Simulation summary

crystal; space group; method; formation energy per atom [eV atom⁻¹]
Lu7Y2Pd6Cu; P4mm; r²SCAN; -0.72
cesium dibromoiodide; R-3m; r2SCAN+rVV10; -1.13